First-principles data

compound  space group  case  theory  result
NaIrS2  R3m  -  LDA  volume 18 Å3/atom
InGa₂Al₃Sb₆  P3m1  +1% biaxial strain in the (11-20) plane  r2SCAN50  calculated Eg 2.7 eV
TiNbMoP₃  R3  -  RPA@r2SCAN  E_f -1.0 eV per atom
Ba₃Zn₂O₅  Immm  -  PBEsol  minimum optical phonon frequency ω_min at the Γ point (imaginary modes negative) -189.0 cm^-1